Calculated properties

| Compound | Space group | Functional | Result |
|---|---|---|---|
| CsRh$_3$O$_6$ | #8 | r2SCAN | shear modulus μ 22 GPa; E 60 GPa |
| Pt$_2$Ga$_2$Al | #116 | r²SCAN+rVV10 | formation energy -0.6 eV/atom |
| Ca$_3$Ga$_2$N$_4$ | #142 | HSE06 | calculated E$_g$ (direct) 2.78 eV |
| BiTiSbO$_6$ | #149 | HSE06 | calculated E$_g$ (direct) 3.09 eV |
| CaRhPdSi | #63 | r2SCAN | shear modulus μ 46 GPa; E 123 GPa |
| Mg$_3$VS$_4$ | #166 | r²SCAN+rVV10 | maximum on-site magnetic moment 2.31 μB; μ$_{0M}$ 0.00 T; ferromagnetic stabilization energy relative to the lowest competing magnetic order -260 meV per magnetic atom |
| BaLa$_{11}$ | #164 | PBEsol | mass density 6.57 g cm⁻³; decomposition energy ΔE$_d$ (compound minus competing phases) 27 meV/atom; total DOS at the Fermi energy 1.36 per eV per atom |
| Cu$_2$SiTeSe$_2$(110) slab | #9 | r²SCAN+rVV10 | surface energy per unit area 0.5 J m⁻² |